Simulation summary

Cs2FeCl6 (Fm-3m)
functional: r2SCAN+U
crystallographic density D$_x$: 3.30 g/cc
DOS at the Fermi level: 0.59 per eV per atom

hexagonal ZrPb$_2$ (P6$_2$22, No. 180)
functional: r²SCAN
crystallographic density D$_x$: 11.18 g/cc
energy relative to the most stable decomposition products: 72 meV atom⁻¹
cohesive energy of the solid: 3.93 eV atom⁻¹
DOS at the Fermi level: 0.49 per eV per atom

BaZnSn (P63/mmc)
functional: r2SCAN+rVV10
crystallographic density D$_x$: 5.72 g/cc
energy relative to the most stable decomposition products: -14 meV atom⁻¹
cohesive energy of the solid: 3.10 eV atom⁻¹
DOS at the Fermi level: 0.16 per eV per atom

Ta5B6 (Cmmm)
functional: PBE
crystallographic density D$_x$: 13.60 g/cc
energy relative to the most stable decomposition products: -1 meV atom⁻¹
cohesive energy of the solid: 7.90 eV atom⁻¹
DOS at the Fermi level: 0.25 per eV per atom